formula, symmetry, system, functional, result
(10-10)-oriented CaGa2 surface, "P63/mmc, no. 194", 3.8 Å film, GGA-PBEsol, D(E) averaged from about 0.2 eV below to about 0.2 eV above E_F 0.748 states/eV per atom
GeSi3C3Sn, P3m1, "neutral Si vacancy (site 2 of 3), 32-atom cell", GGA-PBEsol, D(E) averaged from about 0.4 eV below to about 0.4 eV above E_F 0.127 states/eV per atom